DFT results

formula  functional  remark  electronic energy of reaction [eV]  Δ_rG at 200 °C, p_i = 1 bar for every gas [eV]  Δ_rG at 300 °C, p_i = 1 bar for every gas [eV]  Δ_rG at 400 °C, p_i = 1 bar for every gas [eV]
the reaction 5 Ti(N(CH3)2)4(g) + 4 SiCl4(g) → Ti5Si4(s) + 20 CH3NCH2(g) + 2 H2(g) + 16 HCl(g)  optB88-vdW//rev-vdW-DF2  this method missed its lab check, putting depositions too far uphill  39.35  15.94  11.76  7.56